| compound | symmetry | theory | remark | formation energy from the elements [eV/atom] |
|---|---|---|---|---|
| orthorhombic MoPN₃ | Amm2 | GGA-PBE | doubtful: it includes the strain energy of another functional's geometry | -0.3 |
| hexagonal AgInS₂ | P6₃/mmc | GGA-PBEsol | - | -0.3 |
| tetragonal BaLaNi₂O₅ | P4/mmm | PBE+U | - | -2.3 |
| rhombohedral TaWCo₃Cu | R3m | GGA-PBE | doubtful: it includes the strain energy of another functional's geometry | 0.1 |
| ScRuGe2 | Fm-3m | r2SCAN+SOC | - | -0.4 |
| Zn2NCl | P-4m2 | GGA-PBEsol | - | -0.2 |
| orthorhombic Pr₃Ni₂Si₇ | Amm2 | GGA-PBE | - | -0.6 |
| rhombohedral CdV₃O₇ | R3̄ | PBE+U | - | -2.2 |
| cubic MoPtSi | F4̄3m | r²SCAN | doubtful: it includes the strain energy of another functional's geometry | 0.1 |
| hexagonal TiMoN₂ | P6₃/mmc | GGA-PBE | - | -0.9 |
| monoclinic Ta₂TiW₂C₅ | C2/m | GGA-PBEsol | - | -0.4 |
| monoclinic Ti₃W₃C₅ | Cm | WC | doubtful: it includes the strain energy of another functional's geometry | -0.6 |